CoC₄N₂H₄Cl₂ (Cmmm)
functional: rVV10
computed electronic band gap: 0.31 eV